Simulation summary

Compound; Space group; Case; measured; Method; Remark; Result
HgNaKTe2; I-4m2; neutral Te antisite on the Hg site, 25-site supercell; -; LDA; -; "calculated widest DOS gap near the Fermi level EF 0.872 eV; calculated energy of the lowest unoccupied state relative to the highest occupied state 0.872 eV"
InZn2AgS4; I-42m; substitutional Sb on the Zn site, on 1 of 10 sublattice sites; undoped Ag0.5In0.5ZnS2 (alloy): optical gap = 1.95 eV (solid solution of ZnS and AgInS2); r²SCAN; -; "calculated widest DOS gap near the Fermi level EF 1.139 eV; calculated energy of the lowest unoccupied state relative to the highest occupied state 0.345 eV"
Al7GaAs4Sb4; R3m; neutral missing As atom (site 1 of 4), 48-site supercell; -; M05-2X; doubtful: the run may have ended in a false, metastable or unconverged electronic or spin state; "calculated widest DOS gap near the Fermi level EF 0.266 eV; calculated energy of the lowest unoccupied state relative to the highest occupied state 0.000 eV; total spin magnetic moment of the cell 0.500 μ_B; highest spin moment of any atom 0.075 μ_B"
Zn6S4SeTe; Cm; neutral Zn vacancy (site 5 of 6), 36-atom cell; -; HSE; doubtful: the run may have ended in a false, metastable or unconverged electronic or spin state; "calculated widest DOS gap near the Fermi level EF 2.365 eV; calculated energy of the lowest unoccupied state relative to the highest occupied state 0.000 eV"
ordered PbS0.75Se0.25; P-1; -; -; HSE; -; "calculated widest DOS gap near the Fermi level EF 0.864 eV; calculated energy of the lowest unoccupied state relative to the highest occupied state 0.864 eV"
Ga2In2P3As; Cm; substitutional Pb on the In site (next to 4 P), on 1 of 8 sublattice sites; -; DD-r²SCANH; -; "calculated widest DOS gap near the Fermi level EF 0.432 eV; calculated energy of the lowest unoccupied state relative to the highest occupied state 0.000 eV"
chalcopyrite copper gallium telluride; -; -; band gap = 1.23 eV (chalcopyrite); r²SCANh; -; "calculated widest DOS gap near the Fermi level EF 1.335 eV; calculated energy of the lowest unoccupied state relative to the highest occupied state 1.335 eV"
Al4GaScN6; P3m1; substitutional P on the N site (site 2 of 6), on 1 of 24 sublattice sites; -; HSE; -; "calculated widest DOS gap near the Fermi level EF 3.130 eV; calculated energy of the lowest unoccupied state relative to the highest occupied state 3.130 eV"
ZB indium arsenide; -; substitutional Mo on the In site, on 1 of 16 sublattice sites; undoped InAs (zincblende, F-43m): band gap = 0.35 eV (300 K); LDA; -; "calculated widest DOS gap near the Fermi level EF 0.244 eV; calculated energy of the lowest unoccupied state relative to the highest occupied state 0.000 eV"
monocalcium aluminate (CaAl2O4); P2_1/m; substitutional Br on the O site (site 3 of 4), on 1 of 16 sublattice sites; -; r²SCAN; -; "calculated widest DOS gap near the Fermi level EF 4.380 eV; calculated energy of the lowest unoccupied state relative to the highest occupied state 0.905 eV"
SnCr2CdO6; R3; substitutional Ga on the Cd site, on 1 of 4 sublattice sites; -; GGA-PBEsol; doubtful: the moment doesn't fit the electron count, so bands are partly filled on this k-mesh; "calculated widest DOS gap near the Fermi level EF 0.459 eV; calculated energy of the lowest unoccupied state relative to the highest occupied state 0.000 eV"
InGa3Al2N6; C222; neutral In-on-Ga antisite (site 2 of 2), 24-atom cell; -; HSE; -; "calculated widest DOS gap near the Fermi level EF 2.884 eV; calculated energy of the lowest unoccupied state relative to the highest occupied state 2.884 eV"
ordered SnS1.5Se0.5; -; substitutional Bi on the Se site in a sheet, on 1 of 6 sublattice sites; -; HSE; -; "calculated widest DOS gap near the Fermi level EF 0.770 eV; calculated energy of the lowest unoccupied state relative to the highest occupied state 0.770 eV; total spin magnetic moment of the cell 1 μ_B; highest spin moment of any atom 0.289 μ_B"
PtZrHfSe6; Cm; substitutional Cr on the Pt site, Cr doping level: 25%; -; MS-B86bl; doubtful: the moment doesn't fit the electron count, so bands are partly filled on this k-mesh; "calculated widest DOS gap near the Fermi level EF 0.646 eV; calculated energy of the lowest unoccupied state relative to the highest occupied state 0.000 eV"
Sn4ZrSe10; P-3m1; -; -; DD-RSH-CAM; -; "calculated widest DOS gap near the Fermi level EF 1.174 eV; calculated energy of the lowest unoccupied state relative to the highest occupied state 1.174 eV"
tungsten(VI) oxide (WO3); P6_3/mcm; substitutional Cl on the O site (next to 1 W), on 1 of 18 sublattice sites; undoped WO3 (phase not stated): band gap = 2.8 eV (indirect, approximate); rVV10; -; "calculated widest DOS gap near the Fermi level EF 1.152 eV; calculated energy of the lowest unoccupied state relative to the highest occupied state 0.000 eV"
Au2K3RbSb2; Pm; neutral missing Au atom, 32-site supercell; -; HSE; -; "calculated widest DOS gap near the Fermi level EF 1.007 eV; calculated energy of the lowest unoccupied state relative to the highest occupied state 0.000 eV"
4H-ZnS; P63mc; Sn substituting for Zn (site 1 of 2), 25% Sn; undoped ZnS (4H, P63mc): band gap = 3.85 eV; HISS; -; "calculated widest DOS gap near the Fermi level EF 1.331 eV; calculated energy of the lowest unoccupied state relative to the highest occupied state 1.331 eV"
Bi2AgO3F; P2_1/m; substitutional Ca on the Ag site, on 1 of 4 sublattice sites; -; HSE; -; "calculated widest DOS gap near the Fermi level EF 2.439 eV; calculated energy of the lowest unoccupied state relative to the highest occupied state 0.000 eV"
Tl2ScRbI6; R3; substitutional Pb on the Tl site (site 1 of 2), on 1 of 6 sublattice sites; -; DSH; doubtful; "calculated widest DOS gap near the Fermi level EF 2.175 eV; total spin magnetic moment of the cell 1 μ_B"
Mg3Cd4S4Se3; P1; P substituting for S (next to 1 Cd and 3 Mg), 1 in 8; -; GW (G0W0 from r²SCAN); -; "calculated widest DOS gap near the Fermi level EF 1.265 eV; calculated energy of the lowest unoccupied state relative to the highest occupied state 1.012 eV"
Ba2LaRuO6; R-3; F substituting for O, 1 in 18; -; HSE; "not the ground state; doubtful"; calculated widest DOS gap near the Fermi level EF 0.660 eV
ilmenite NiTiO3; R-3; Ir substituting for Ni, 1 in 8; -; DD-PBE0; -; "calculated widest DOS gap near the Fermi level EF 1.651 eV; calculated energy of the lowest unoccupied state relative to the highest occupied state 0.000 eV; total spin magnetic moment of the cell 13 μ_B; highest spin moment of any atom 1.625 μ_B"
B4P2AsSb; Pmm2; -; -; HSE; -; "calculated widest DOS gap near the Fermi level EF 1.301 eV; calculated energy of the lowest unoccupied state relative to the highest occupied state 1.301 eV"
TaCu3Se2Te2; Cmm2; substitutional Zn on the Cu site (site 2 of 2), on 1 of 12 sublattice sites; -; HSE; -; "calculated widest DOS gap near the Fermi level EF 1.805 eV; calculated energy of the lowest unoccupied state relative to the highest occupied state 0.000 eV"
silicon monotelluride (SiTe); Cmc2_1; substitutional S on the Te site, S doping level: 4.17%; undoped SiTe (amorphous): optical gap = 1.24 eV (mobility edge to mobility edge transition, pump-probe reflectivity); r²SCAN+D4; -; "calculated widest DOS gap near the Fermi level EF 0.702 eV; calculated energy of the lowest unoccupied state relative to the highest occupied state 0.702 eV"
cubic calcium metasilicate perovskite; -; substitutional Ir on the Si site, on 1 of 7 sublattice sites; -; r²SCAN; -; "calculated widest DOS gap near the Fermi level EF 2.670 eV; calculated energy of the lowest unoccupied state relative to the highest occupied state 0.215 eV"
Ag2HgSnS2Se2; C2; Au substituting for Ag, 25% Au; -; LDA; -; "calculated widest DOS gap near the Fermi level EF 0.394 eV; calculated energy of the lowest unoccupied state relative to the highest occupied state 0.394 eV"
stibnite Sb2S3; Pnma; Cr substituting for Sb (3-fold site), 1 in 16; undoped Sb2S3 (Pnma): band gap = 1.7 eV (0 K); GGA-PBEsol; -; "calculated widest DOS gap near the Fermi level EF 0.857 eV; calculated energy of the lowest unoccupied state relative to the highest occupied state 0.857 eV"
Fr4IrO4; C2/m; neutral O vacancy, 36-atom cell; -; r²SCAN; not the ground state; "calculated widest DOS gap near the Fermi level EF 0.346 eV; calculated energy of the lowest unoccupied state relative to the highest occupied state 0.198 eV"
Cs2CO3; P21/c; -; -; DD-r²SCANH; -; "calculated widest DOS gap near the Fermi level EF 7.371 eV; calculated energy of the lowest unoccupied state relative to the highest occupied state 7.371 eV"
Pt2ZrS2Se4; Cm; -; -; MN15-L; -; "calculated widest DOS gap near the Fermi level EF 0.870 eV; calculated energy of the lowest unoccupied state relative to the highest occupied state 0.870 eV"